First-principles data

compound & case & theory & remark & result \\
\hline
AlAs & fluorine-on-arsenic substitution (F_As), defect charge +2, F in a relaxed off-site position, scattering by free carriers excluded, 1e20 defects per cm³ & PBEsol (partly with r²SCAN force constants) + T-matrix and Boltzmann transport & the same calculation in r2SCAN missed its lab check on dopants that give free carriers & κ_lat at 300 K with the defects modeled as pure mass disorder 48.7 W/(m·K) \\
the reaction CH3C(CH)O* → CH3CO* + CH* on Ru(0001) & - & r²SCAN+rVV10//rev-vdW-DF2 & not checked against measurements & ΔrE for separately adsorbed species -0.31 eV \\
lone Ru atom on unsupported monolayer 1H-MoS2 with one S vacancy on the upper face, under 2% in-plane biaxial tension & initial adsorption site, atom arriving from below & r²SCAN+rVV10 & - & Ru Bader charge 0.45 e; Hirshfeld moment on Ru 1.43 Bohr magnetons; total spin moment of the cell 2 Bohr magnetons; r_min(Ru–S) 2.26 Å; r_min(Ru–Mo) 2.64 Å \\
dried a-SiO2 slab with a free OH coverage of 1.4 nm⁻² and strained Si exposed at the surface & surface Si atom (bonded to 4 O, and to O of the adsorbate; 1.5 Å below the adsorbate-free surface's top heavy atom) beside intact adsorbed acetic acid, 0.69 nm⁻² coverage & HSE06 ΔSCF on r²SCAN+rVV10 geometries & its lab check passed, but had no case like this; one small patch, and a learned potential made the glass; the surface is metastable, as it has a lower form; at best metastable, as a reacted form is lower & Si 2p3/2 binding energy (referenced to the vacuum level of the adsorbate-free surface, calibrated to one measured line) 109.79 eV; XPS chemical shift of Si 2p3/2 from the substrate component 0.94 eV \\
gas-phase dissociative electron attachment e⁻ + (SiMe2OMe)2O → CH3OSi(CH3)2OSi(CH3)2OCH2⁻ (rearranged) + H & parent molecule: 1,3-dimethoxytetramethyldisiloxane & ωB97M-V//ωB97X-D3(BJ) & not checked against measurements & thermochemical threshold Eth(0 K) 2.54 eV \\
amorphous In2O3 & O atom (bonded to 4 In; 3.93 Å from the defect) at an O vacancy holding two H (charge +2; as one H on metal and a hydroxyl; the missing O was bonded to 4 In; nearest metals In at 2.1 Å, In at 2.5 Å, In at 2.8 Å, In at 2.9 Å and In at 3.5 Å) & HSE06 on r²SCAN geometries & such values missed their lab check; a learned potential made the glass & ¹⁷O quadrupole coupling C_Q (eQV_zz/h) -2.80 MHz \\
gaseous ReO2(NMe2) & name: (dimethylamido)dioxorhenium & B2GP-PLYP-D3(BJ)//ωB97X-D3(BJ) & not checked against measurements; spin-contaminated & vertical ionization energy 8.46 eV \\
amorphous InGaZnO4 & Ga atom (bonded to 5 O; 3.51 Å from the defect) at an O vacancy (charge 0; the missing O was bonded to 1 In, 1 Ga and 1 Zn; nearest metals Zn at 1.7 Å, Ga at 1.7 Å, In at 2.5 Å, Ga at 2.6 Å and In at 2.9 Å) & r2SCAN & such values missed their lab check; a learned potential made the glass; includes a lasting rearrangement of the glass & C_Q (e²qQ/h) of ⁷¹Ga -15.0 MHz; electric field gradient asymmetry parameter 0.10 \\
Si & substitutional gold next to substitutional aluminum (Au_Si–Al_Si), q = -1, S = 1/2, approximate Cs symmetry & HSE06 & - & spin population summed over all Al atoms 0.01 electrons; spin population summed over all Au atoms 0.17 electrons; spin population summed over all Si atoms 0.82 electrons \\
Al(C2H5)Cl(ads) → Al(C2H5)(ads) + Cl(ads) on Al-terminated Al3Ta(110) & - & harmonic transition-state theory on rev-vdW-DF2 & this method missed its lab check on barriers; no saddle was found on the path & log₁₀ of the forward rate constant kf (s⁻¹) at 200 °C 8.3; log₁₀ of the forward rate constant kf (s⁻¹) at 300 °C 9.3; log₁₀ of the forward rate constant kf (s⁻¹) at 400 °C 9.9 \\
the gas-phase dissociation HfOF2⁺ → HfF2⁺ + O & - & ωB97M-V//ωB97X-D3(BJ) & not checked against measurements & energy of dissociation at 0 K 4.32 eV \\
BaSnO3 perovskite & (001) film, +1% epitaxial strain, P4/mmm structure & r²SCAN+rVV10 & not checked against measurements & energy of the strained cell relative to the stress-free cell 14.1 meV per formula unit; ⟨σ∥⟩ (tension positive) 3.2 GPa \\
organosilicate glass (SiCOH) in porous form (methyl:Si = 2:3, cell formula Si27C18O45H54) & one N2 molecule, TS geometry at one supercell's bottleneck, centred 2.87 Å from the nearest atom of the empty host, with a closest N–H contact of 2.90 Å & r²SCAN+rVV10 & the glass is a bond-switching model; a lower path may be missing; the top is approximate, as no saddle converged & net Bader charge on the molecule 0.00 e; intramolecular bond distance 1.112 Å; max. glass-atom displacement 0.10 Å; E_strain (glass) 0.00 eV \\
oxygen vacancy in 5:1:3 amorphous In-Ga-Zn oxide (In:Ga:Zn cation ratio) & 168-atom model no. 6, EF = E_CBM, chemical potential from ½O2 & r2SCAN & a learned potential made the glass; not checked against measurements & defect formation energy at the lowest-energy site, q = +2 1.36 eV; defect formation energy at the lowest-energy site, q = 0 2.75 eV \\
Al(CH3)2ClF(a) → Al(CH3)ClF(a) + CH3(a), IrAl(110), Al/Ir termination & - & harmonic transition-state theory on RPBE//rev-vdW-DF2 & the saddle has no imaginary mode on a rigid slab; the barrier may be too low, as DFT didn't follow the whole path & log₁₀ of the forward rate constant kf (s⁻¹) at 200 °C 12.8; log₁₀ of the forward rate constant kf (s⁻¹) at 300 °C 12.7; log₁₀ of the forward rate constant kf (s⁻¹) at 400 °C 12.7; log10 of the reverse reaction rate per site in s⁻¹ at unit coverages and 300 °C 4.0 \\
4H-SiC & chlorine-on-carbon substitution (Cl_C), 4H polytype, charge -1, Cs symmetry, atom: the defect's Cl, with 4 Si as neighbours & HSE06 at r²SCAN's lattice & - & Einstein wavenumber ν̃_E in the stiffest direction with the remaining atoms held fixed 305 1/cm \\
amorphous HfO2 & one Kr atom & rev-vdW-DF2 on r²SCAN+rVV10 geometries & not checked against measurements; a learned potential made the glass & solution energy E_sol at the lowest-energy site (gas-phase reference, negative = bound, median over 5 simulation cells) 2.28 eV \\
the second transition state in the aqueous cleavage of the Si-N bond of Si(CH3)2(NH2)-NHSiH3 (a cluster model of SiCN) by HF & 3 further explicit waters, etchant at 1 mol/L, associative path; at this point: H transfer & B3LYP-D4/C-PCM & - & interatomic distance r(Si-N) for the bond to the departing group 1.920 Å; unsigned wavenumber of the imaginary mode 771 1/cm \\
amorphous ternary oxide containing indium and zinc in a mole ratio of 1 to 2 & O vacancy (charge +1; the missing O was bonded to 2 In and 2 Zn; nearest metals In at 2.0 Å, Zn at 2.3 Å, Zn at 2.5 Å, In at 2.7 Å and Zn at 3.2 Å) & HSE06 & not checked against measurements; a learned potential made the glass; it may ionize in a larger cell & energy with respect to the mean of the two adjacent charge states (positive means this state is never stable) 0.40 eV \\
O-vacancy defect in an a-In-Ga-O film composition of In:Ga = 3:1 (atomic) & 180-atom cell, configuration 7 & HISS + transition-state theory with r²SCAN prefactors & a learned potential made the glass; not checked against measurements & base-10 logarithm of the defect diffusivity in cm²/s at 100 °C in the +2 charge state -24.4; base-10 logarithm of the defect diffusivity in cm²/s at 200 °C in the +2 charge state -19.8; base-10 logarithm of the defect diffusivity in cm²/s at 300 °C in the +2 charge state -16.9; base-10 logarithm of the defect diffusivity in cm²/s at 400 °C in the +2 charge state -14.8 \\
polar orthorhombic (Pca21) ZrO2 with Ge on 3.12% of the cation sites and uncompensated vacancies on 1.56% of the O sites & stress-free, one quasi-random Zr31GeO63 cell, single domain, axis 1 the long one and 3 along the polarization as counted from fluorite & r²SCAN+rVV10 & - & clamped-ion piezoelectric constant e33 0.65 C/m2; internal-strain term of e33 -2.35 C/m2; elastic stiffness coefficient C33, clamped-ion contribution 412 GPa \\
amorphous 2:1:1 indium-gallium-zinc oxide & Ga atom (bonded to 5 O; 2.94 Å from the defect) at interstitial H (charge -1; as a hydroxyl; nearest metals In at 2.7 Å, In at 2.8 Å, In at 2.9 Å, Ga at 2.9 Å and Ga at 2.9 Å) & r2SCAN & such values missed their lab check; a learned potential made the glass; metals trap two of the electrons, and in HSE06 such forms are almost never as stable as charge +1; includes a lasting rearrangement of the glass & C_Q (e²qQ/h) of ⁷¹Ga 11.9 MHz; electric field gradient asymmetry parameter 0.27 \\
(Mg, Ti)-codoped w-Al0.75Sc0.25N with Mg on 8.33% and Ti on 8.33% of cation sites & 0 GPa, Al28Sc12Ti4Mg4N48 quasirandom supercell, single configuration & LDA & the same calculation in r2SCAN+rVV10 missed its lab check & electromechanical coupling coefficient k_t² 28.3 % \\
the gas-phase dissociative ionization e⁻ + HfF(NH3) → HfF + NH3⁺ + 2 e⁻ & - & ωB97M-V//ωB97X-D3(BJ) & not checked against measurements & thermochemical threshold Eth(0 K) 10.97 eV \\
free pair of neutral manganese and xenon atoms & ΔE = E_pair − ΣE_atom, lowest electronic state identified & scalar-relativistic PBE0 & not checked against measurements & interaction energy at a separation of 0.3 Å 8411.9 eV; interaction energy at a separation of 0.35 Å 5690.8 eV; interaction energy at a separation of 0.4 Å 3999.6 eV; interaction energy at a separation of 0.45 Å 2881.8 eV; interaction energy at a separation of 0.5 Å 2076.7 eV; interaction energy at a separation of 0.6 Å 1121.3 eV \\
gaseous MoBr(CO)2 & name: bromodicarbonylmolybdenum & r²SCAN-D4//ωB97X-D3(BJ) & not checked against measurements & VDE (anion) 2.90 eV \\
reaction cyclo[CH(Si)CHCHCHCH]* → (Cp)* + Si* on Si-terminated TiSi(210) (axes b < c < a) & - & optB88-vdW//rev-vdW-DF2 & not checked against measurements & ΔrE for separately adsorbed species -0.69 eV \\
monoclinic (P21/c) Hf0.5Zr0.5O2 with Al on 6.25% of the cation sites and compensating vacancies on 1.56% of the O sites & clamped to the polar phase's (001) plane at +2% biaxial strain, in its own lowest orientation, one quasi-random Hf15Zr15Al2O63 cell & r²SCAN+rVV10 & - & mean Z* of Al 3.33 e; mean Z* of Hf 5.11 e; mean Z* of Zr 5.20 e; mean Z* of O -2.56 e \\
bare TiN (100) substrate & surface Ti atom (bonded to 5 N, and to Cl of the adsorbate; level with the adsorbate-free surface's top heavy atom; one of 5 alike) beside the adsorbed product of the step MoCl5 → MoCl4* + Cl*, 0.86 nm⁻² coverage & RPBE ΔSCF on r²SCAN+rVV10 geometries & its lab check passed, but had no case like this; the product may have lower forms & XPS chemical shift of Ti 2p3/2 from the substrate component 0.04 eV \\
SiFI3* on Si-terminated Mo3Si(110) & - & optB88-vdW//rev-vdW-DF2 & the same calculation in rev-vdW-DF2 missed its lab check; some starts fell apart, so it may be short-lived & adsorption energy (negative values indicate binding) -2.35 eV; energy of formation from HF(g), SiH4(g), HI(g) and H2(g) -5.63 eV \\
pyridine adsorbed on Mo(110), with half a layer of O in threefold hollows (2×1) & coverage 0.89 per nm², intact & r²SCAN+rVV10 & - & E_def(surface) 0.14 eV; ΔE_def of the adsorbate 0.07 eV; interaction energy (E_int) of the distorted fragments, adsorbate and surface -1.51 eV; non-local van der Waals contribution to the adsorption energy -0.50 eV \\
hydrogenation of the surface acac ligand to Hacac* by NH3*, leaving NH2*, on Ir(111) & Hacac: acetylacetone (enol), acac: acetylacetonate & harmonic transition-state theory on rev-vdW-DF2 & this method missed its lab check on barriers & log10 of the site-normalized forward rate constant in s⁻¹ at unit coverages, 200 °C 1.4; log10 of the site-normalized forward rate constant in s⁻¹ at unit coverages, 300 °C 3.2; log10 of the site-normalized forward rate constant in s⁻¹ at unit coverages, 400 °C 4.4; log10 of the reverse reaction rate per site in s⁻¹ at unit coverages and 300 °C 7.8 \\